{"formula": "adlayer of CHC on the Si-terminated (111) surface of C54 TiSi2", "case": "cell cross-section 1.36 nm^2", "xc": "rev-vdW-DF2", "remark": "not checked against measurements; the surface itself rearranges", "mean reaction energy per adsorbate for forming the adlayer from CH4(g) and H2(g), at 4.4 nm⁻² [eV]": 2.91, "mean reaction energy per adsorbate for forming the adlayer from CH4(g) and H2(g), at 5.9 nm⁻² [eV]": 2.90, "mean reaction energy per adsorbate for forming the adlayer from CH4(g) and H2(g), at 7.3 nm⁻² [eV]": 3.00, "mean reaction energy per adsorbate for forming the adlayer from CH4(g) and H2(g), at 8.8 nm⁻² [eV]": 3.13, "mean reaction energy per adsorbate for forming the adlayer from CH4(g) and H2(g), at 11.7 nm⁻² [eV]": 3.33}